Simulation summary

| formula | symmetry | case | theory | remark | result | lab value |
|---|---|---|---|---|---|---|
| TiMoAl10 | P312 | neutral Ti-on-Al antisite (site 4 of 5), 36-atom cell, from the pure elements | SCAN | doubtful: it includes the strain energy of another functional's geometry | defect formation energy -0.92 eV | - |
| AlTaO$_{4}$ | - | (001)-cut slab, t ≈ 10 Å, outermost O atoms replaced with Te | HSEsol | - | ionization energy 4.72 eV | - |
| CdSnO$_{3}$ | - | (0001)-cut slab, film thickness ~15 Å, plane indexed on the ordered lattice, Zn replacing the outermost Cd atoms | WC | - | ionization energy 7.08 eV | - |
| HfNiSi$_{2}$ | #31 | aluminum incorporated on the nickel sublattice, 12.5% Al doping | PBEsol | - | density of states within about 0.4 eV of the Fermi level 0.367 states/eV per atom | - |
| Al$_{2}$MnCu | #123 | - | LDA | - | density of states within about 0.2 eV of the Fermi level 0.417 states/eV per atom; mean Fermi velocity 4.579 10⁵ m/s; spin polarisation near the Fermi level -6.32 %; largest spin moment on one atom 2.347 μB | - |
| β-LiAg | #221 | (110) surface plane, film thickness 13.5 Å | PBE | - | surface energy 0.59 J/m2 | - |
| SnPbI$_{4}$ | #10 | - | HSE06+D3(BJ) | doubtful: it includes the strain energy of another functional's geometry | energy of mixing from PbI2 and SnI2 in the P-3m1 structure 0.476 meV/atom | - |
| Sc3InN4 | P21/m | (010) surface, 4.9 Å film | SCAN | - | calculated band gap 0.62 eV | - |
| ZrTi$_{2}$ | #191 | - | PBEsol | - | lattice constant a 4.653 Å; lattice constant c 2.975 Å | - |
| Zn$_{3}$P$_{2}$ | #206 | tin incorporated on the phosphorus sublattice (site 1 of 2), sublattice concentration 1/16 | PBEsol+D3 | - | calculated gap between filled and empty levels 0.000 eV | - |
| In2SeS | Pm | - | r²SCAN+D3(BJ) | - | volume 28.2 Å³/atom | - |
| corundum-type In$_{2}$O$_{3}$ | #167 | (0001) surface plane, film thickness 14.6 Å | MACE-MPA-0 (machine-learned potential) | - | surface energy 1.15 J/m2 | - |
| antifluorite K$_{2}$O | - | (110) surface plane, film thickness 6.7 Å | r2SCAN | - | surface energy 0.41 J/m2 | - |
| MgZn$_{2}$S$_{3}$ | #8 | neutral missing zinc atom (site 1 of 4), 36-atom simulation cell, with respect to the elemental phases | PET-OMat-S (machine-learned potential) | - | defect formation energy 3.98 eV | - |
| ordered K$_{0.5}$Na$_{0.5}$NbO$_{3}$ | #123 | - | rev-vdW-DF2 | - | volume 12.8 Å³/atom | - |
| ordered Si$_{0.5}$Ge$_{0.5}$ | #164 | gallium incorporated on the silicon sublattice (next to 4 Si), biaxial ε$_{∥}$ = -1.2% on (0001), 25% Ga | WC | - | calculated gap between filled and empty levels 0.000 eV | - |
| Ta2O5 | Pmmn | (010) surface, 6.6 Å film | r2SCAN | doubtful: it includes the strain energy of another functional's geometry | surface energy 0.89 J/m2 | - |
| Cd6S3SeTe2 | P3m1 | neutral Cd vacancy (site 5 of 6), 36-atom cell | PBE | doubtful: the moment doesn't fit the electron count, so bands are partly filled on this k-mesh | net spin moment of the cell 0.667 μB; largest spin moment on one atom 0.069 μB | - |
| ordered In$_{0.5}$Al$_{0.5}$N | #156 | tin incorporated on the indium sublattice (site 3 of 3), sublattice concentration 1/9 | r2SCAN | - | substitution energy 1.25 eV | - |
| Ti$_{4}$CN | #12 | - | PBE | - | shortest distance between two atoms 2.067 Å | - |
| Fe | #225 | (111) surface plane, film thickness 7.9 Å | r2SCAN | doubtful | work function 5.19 eV | Fe (bcc, Im-3m): work function 4.81 eV (single crystal, (111) face, photoemission) |
| ordered ScSbSe$_{0.5}$Te$_{2.5}$ | #8 | (010) surface plane, film thickness 6.0 Å | PBEsol | - | electron affinity 4.59 eV | - |
| TaWMo | #42 | (010) surface plane, film thickness 4.5 Å | PBEsol | - | work function 4.67 eV | - |
| CdHgAsI | #160 | (11-20) surface plane, film thickness 8.9 Å | LDA | - | surface energy 0.22 J/m2 | - |
| delta-TiH$_{2}$ | - | nitrogen incorporated on the hydrogen sublattice, sublattice concentration 1/16 | SevenNet-l3i5 (machine-learned potential) | - | substitution energy -0.72 eV | - |
| SbAs | #160 | - | r2SCAN | - | density of states within about 0.2 eV of the Fermi level 0.073 states/eV per atom | - |
| TiNbRu4Al2 | R-3m | Sn substituting for Al, 1 in 8 | r2SCAN | - | lattice constant a 4.335 Å; lattice constant c 21.23 Å; mean distance from the doped site to its 8 nearest neighbours 2.700 Å; change in volume per atom 1.323 % | - |
| ScBi$_{2}$FeO$_{6}$ | #146 | - | PBEsol | not the ground state | lattice constant a 5.641 Å; lattice constant c 14.07 Å; density 7.899 g/cm³; mean distance to the nearest neighbour 2.055 Å; mean distance from Bi to its 6 nearest neighbours 2.385 Å | - |
| scheelite-type BaWO$_{4}$ | #88 | neutral missing barium atom, 24-atom simulation cell, with respect to the elemental phases | PBE | doubtful | defect formation energy 10.81 eV | - |
| L12 AuAg3 | Pm-3m | (111) surface, 7.2 Å film | PBE+D4 | doubtful | density of states within about 0.2 eV of the Fermi level 0.479 states/eV per atom | - |
| ordered Sn$_{0.0625}$Ge$_{0.0625}$Si$_{0.875}$ | #111 | neutral copper in an interstitial position, cell size N$_{atoms}$ = 32 | PBEsol | - | largest shift of a host atom 0.072 Å | - |
| Sc$_{3}$In$_{2}$GaN$_{6}$ | #156 | - | PBEsol0 | - | calculated band gap 2.54 eV | - |